Computed values

Q: What does PBEsol ΔSCF on r²SCAN geometries give for an Al atom (bonded to 4 O at 1.75 to 1.78 Å; 3.0 Å into the amorphous Al2O3 from the electrode's outer plane) in a stack of metal-insulator-metal stack (amorphous Al₂O₃, W(110) electrodes, O excess of 6.2 atoms/nm²) (remark: atoms' shifts narrowly missed their lab check; one small model of the interface; the stack has a lower, rebuilt form; the shift's zero is unsure by a few tenths of an eV; the frozen core made Al's shifts 12% off in test molecules)?
A: The Al 2p binding energy shift relative to the average in amorphous Al₂O₃ at 3 to 5.5 Å from the metal is 0.01 eV, the initial-state Al 2p binding-energy shift, referenced to the average in the a-Al₂O₃ at 3–5.5 Å from the metal is -0.02 eV and the total minus initial-state Al 2p core-level shift (both relative to the mean line in amorphous Al₂O₃ at 3 to 5.5 Å from the metal) is 0.03 eV.

Q: What does HSE06 on r²SCAN geometries give for an O atom (bonded to 3 Ga; 2.36 Å from the defect) at an O vacancy holding two H (charge +2; as one H on metal and a hydroxyl; the missing O was bonded to 2 In, 1 Ga and 1 Zn; nearest metals Zn at 2.0 Å, Ga at 2.1 Å, In at 2.5 Å, In at 2.9 Å and Ga at 3.2 Å) in amorphous In-Ga-Zn oxide (In:Ga:Zn = 1:2:1) (remark: such values missed their lab check; a learned potential made the glass)?
A: The ¹⁷O quadrupolar coupling constant C_Q is 5.71 MHz.

Q: What does r²SCAN with spin–orbit coupling + Boltzmann transport with a constant mean free path give for B33 ZrNi (DFT-r2SCAN optimised structure, a0 < c0 < b0) (remark: the same calculation in r2SCAN missed its lab check; the lattice has imaginary phonons at 295 K in one or more functionals; a component's sign depends on the scattering that is assumed)?
A: The ordinary Hall coefficient R0 at 295 K in a weak field parallel to a (negative for electron-like carriers) is 0.242 ×10⁻¹⁰ m³/C, the ordinary low-field Hall coefficient RH for B ∥ b at 295 K (negative for electrons) is 0.798 ×10⁻¹⁰ m³/C, the initial slope dρ_H/dB of the ordinary Hall resistivity at 295 K for B ∥ c (negative if electron-like) is -1.93 ×10⁻¹⁰ m³/C and the orientationally averaged weak-field ordinary Hall coefficient at 295 K is -0.297 ×10⁻¹⁰ m³/C.

Task: estimate the ωB97M-V without VV10//ωB97X-D3(BJ) result for gaseous Sn(OH) (name: hydroxotin).
Answer: permanent electric dipole moment 1.61 D

Q: What does RPBE on r²SCAN+rVV10 geometries give for one Al atom on free-standing monolayer 1T-TiS2 with two S vacancies, one in each face and as close as they can be (remark: not checked against measurements; the empty opening is metastable; assumes that the spin changes freely)?
A: The barrier to cross the sheet from its landing position is 1.45 eV.

Q: What does r²SCAN+rVV10 give for the reaction SiH2Cl2(g) → SiHCl2* + H* (dissociative adsorption) at two bonded surface atoms (bare Ge and bare Ge) on Si(110) surface with all other surface sites capped by H (A = 1.25 nm² per surface cell)?
A: The transition-state interatomic distance of the Si–Ge bond made in the reaction is 2.76 angstrom, the transition-state interatomic distance of the H–Ge bond made in the reaction is 1.70 angstrom, the transition-state interatomic distance of the Si–H bond broken in the reaction is 1.72 angstrom and the lower bound on the imaginary frequency of the transition state is 128 cm⁻¹.

Task: estimate the r²SCAN molecular dynamics result for one impact of a neutral 5 eV H atom on clean Ru(0001) (incident perpendicular to a 0 K slab, targeted 0.1 Å from the uppermost Ru atom, undeflected path passing 0.10 Å from a top Ru atom and 1.48 Å from one 2.0 Å below the top, depths positive below and negative above the uppermost host atom) (remark: one trajectory, not a mean; leaves out the loss to the electrons, which may be larger).
Answer: projectile's kinetic energy 0.3 fs into the simulation 5.38 eV, projectile's kinetic energy 2.2 fs into the simulation 6.65 eV, projectile's kinetic energy 3.9 fs into the simulation 7.50 eV, projectile's kinetic energy 5.8 fs into the simulation 0.11 eV, projectile's kinetic energy 6.7 fs into the simulation 3.39 eV and projectile's kinetic energy 8.5 fs into the simulation 7.23 eV

Task: estimate the LAK ΔSCF on r²SCAN geometries result for an O atom (of a hydroxyl; neighbours Ga at 1.99 Å (which has 5 O), In at 2.23 Å (4 O), In at 2.33 Å (6 O); H at 1.033 Å; 1.03 Å from the defect) at an O vacancy holding two H (charge +2; as one H on metal and a hydroxyl; the missing O was bonded to 3 In and 1 Zn; nearest metals In at 1.9 Å, In at 2.3 Å, Zn at 2.6 Å, In at 2.8 Å and In at 3.4 Å) in amorphous InGaZnO_x (In/Ga/Zn molar ratio 10/1/1) (remark: a learned potential made the glass; without the cell's charged background, about 0.2 eV higher per unit of positive charge).
Answer: EB(O 1s) − ⟨EB(O 1s, defect-free film)⟩ 1.40 eV

Q: What does RPBE give for Mg on Al's site in Al (Fm-3m) (remark: the same calculation in PBEsol missed its lab check)?
A: The elastic dipole P, with Pij = P δij (positive for expansion of the host) is 2.6 eV.

Task: estimate the LDA on r²SCAN+rVV10 geometries result for a freestanding (111)-oriented HfO₂ thin film 8 cation layers thick, cut from the ferroelectric orthorhombic Pca2_1 phase (polarization along c, fluorine substituted for oxygen 2:1 on both surfaces, 4 O replaced per surface per 45 Å² cell) (remark: not checked against measurements).
Answer: bulk energy of the parent phase with respect to monoclinic P21/c bulk 48.6 meV per cation and vacuum level difference between the polar faces (positive minus negative) -2.11 eV

Q: What does rev-vdW-DF2 give for the (210) surface of PdAl (P213) (outer planes as cut: Al/Pd/AlPd/AlPd at depths of 0.0/0.1/0.3/1.8 Å) (remark: not checked against measurements)?
A: The electron work function is 4.43 eV.

Q: What does PBEsol at r²SCAN's lattice give for a complex of titanium incorporated on the silicon sublattice and carbon incorporated on the silicon sublattice in β-Si₃N₄ (Cs-symmetric defect, net charge 0)?
A: The interatomic distance d_C–N from the defect C, averaged over 2 adjacent N atoms is 1.490 angstrom.